First-principles data

DFT (r2SCAN) gives Hg2ZnCdSTe3 (space group Amm2, #38) an energy of mixing from CdHg3STe3 and CdZn3STe3 in the Amm2 structure of 3.068 meV/atom.